compound; system; method; remark; out-of-plane electric field in the film (negative when opposite to the polarization) [MV/cm]
orthorhombic (Pca2_1) HfO2(001) ferroelectric capacitor with Ru(0001) electrodes at zero bias; t = 8 cation layers, hcp Ru strained to film, monodomain, abrupt interfaces, P = 0 for cubic fluorite; PBEsol on r²SCAN+rVV10 geometries; "not checked against measurements; the electrode is strained by up to 6.4%"; 2.7
a shorted capacitor of polar (Pca21) ZrO2 (001) between Ti-ended TiN(111) electrodes; 8 cation planes thick, rock-salt TiN strained to fit the film, abrupt single-domain model, polarization counted from cubic fluorite, with 1/2 O removed for each outermost cation at its top interface, polarized toward the top interface; RPBE on r²SCAN+rVV10 geometries; "not checked against measurements; a band edge is near the Fermi level in r2SCAN+rVV10, so carriers may spill into the film"; -3.1
VN(001)/P4mm-PbTiO3(001)/VN(001) capacitor under short-circuit boundary conditions; 16 cation planes thick, ending in TiO2 below and PbO above, rock-salt VN strained to fit the film, abrupt single-domain model, polarized away from the top interface; r²SCAN+rVV10; "not checked against measurements; the electrode is strained by up to 5.3%; sensitive to the k-mesh; carriers spilled into the film in r2SCAN+rVV10, so barriers and fields reflect a pinned band edge, not the interface"; -0.2
orthorhombic (Pca2_1) HfO2(001) ferroelectric capacitor with W(110) electrodes at zero bias; monodomain film of 8 cation layers, body-centered cubic tungsten strained to match it, abrupt interfaces, cubic fluorite as the nonpolar reference; PBEsol on r²SCAN+rVV10 geometries; not checked against measurements; 2.6
Pca2_1 Hf0.5Zr0.5O2(001) ferroelectric capacitor with CoSi2(110) top and bottom electrodes in short circuit; ordered-alloy film of 8 cation layers, fluorite-structure CoSi2 strained to the film lattice, monodomain with sharp interfaces, polarization relative to the cubic fluorite phase; RPBE on r²SCAN+rVV10 geometries; not checked against measurements; 2.4
polar tetragonal (P4mm) PbZr0.5Ti0.5O3(001) slab between the (001) faces of two short-circuited gold electrodes; thickness 17 cation planes, (Zr,Ti)O2 terminal planes, ordered Zr/Ti alloy, electrode fcc Au matched to the film lattice, ideal abrupt monodomain model; TASK on r²SCAN+rVV10 geometries; "not checked against measurements; sensitive to the k-mesh"; -4.2
polar tetragonal (P4mm) BaTiO3(001) slab between the (001) faces of two short-circuited platinum electrodes; thickness 17 cation planes, TiO2 ends, fcc Pt electrodes strained to the ferroelectric, ideal sharp monodomain model, complete Hf replacement of the top interface's outermost cations, P pointing toward the top interface; RPBE on r²SCAN+rVV10 geometries; "not checked against measurements; a band edge may be pinned at the Fermi level"; 0.5
(001)-oriented polar orthorhombic Hf0.5Zr0.5O2 (space group Pca2_1) between short-circuited oxygen-terminated RuO2(100) electrodes; 8 cation planes thick, ordered alloy, rutile RuO2 strained to fit the film, abrupt single-domain model, polarization counted from cubic fluorite, with 1/2 N added for each outermost cation at its top interface, polarized away from the top interface; RPBE on r²SCAN+rVV10 geometries; "not checked against measurements; sensitive to spin"; -6.9